1. rhombohedral AsSbSeTe₂ (R3m, rhombohedral): HSE06@PBE (remark: doubtful: the step to a band edge, which was taken from another method's bands, may not hold here) calculated bandgap 0.25 eV
2. trigonal In₃AsSb₂ (P3m1, trigonal): DFT (LDA) E_form -0.13 eV per atom
3. trigonal Ni₇Ge₂Si₂ (P3m1, trigonal): vdW-DF2 calculated bandgap 0.00 eV
4. MoSSe, sheet: HSE06@PBE calculated minimum direct band gap 2.114 eV
5. tetragonal PbZrO₃ (P4mm, tetragonal), +2% biaxial strain in (001), no Poisson relaxation: HSE06@PBE calculated bandgap 3.14 eV
6. trigonal ordered Cd₀.₅Zn₀.₅S (P3m1, trigonal), +1.5% axial strain along [11̄00] at fixed cross-section: Stillinger-Weber (force field) strain energy per atom 2.132 meV per atom, tension-positive uniaxial stress 2.039 GPa
7. tetragonal Sr₂PbZrO₆ (P4/mmm, tetragonal), under 4.5 GPa pressure: DFT (PBEsol) calculated bandgap 0.93 eV
8. CoNi2Cu2 (R3m), -0.5% biaxial strain in the (0001) plane: DFT (PBE) strain component in the direction normal to (0001) 0.310 %
9. hexagonal Cs₂Cd₂Cl₃Br₃ (P6̄m2, hexagonal), ε_biax = +2% in the (101̄0) plane: PET-OMAD-S (machine-learned potential) strain energy per atom 2.309 meV per atom, average in-plane normal stress (+ tensile, − compressive) 0.550 GPa
10. monoclinic HfZrTi₂O₈ (Pm, monoclinic), ε_biax = +1.6% in the (001) plane: DFT (PBE) maximum first-shell bond length around hafnium 2.065 angstrom, strain component in the direction normal to (001) -2.498 %
11. orthorhombic GeTi₃O₈ (C222, orthorhombic): optB88-vdW calculated minimum direct band gap 2.368 eV
12. cubic PbTi₂SnO₆ (Fm3̄m, cubic): DFT (LDA) hole effective mass mh* harmonically averaged over directions 0.384 m0